DFT results

| Formula | Symmetry | Method | Screening parameter [Å⁻¹] |
|---|---|---|---|
| rhombohedral CaTiO3 (calcium titanium oxide) | R3c | a fit to the RPA's screening (on r²SCAN's bands) | 1.45 |
| triclinic ReTa5Cs6OCl4F30 | P1 | a fit to the RPA's screening (on r²SCAN's bands) | 1.32 |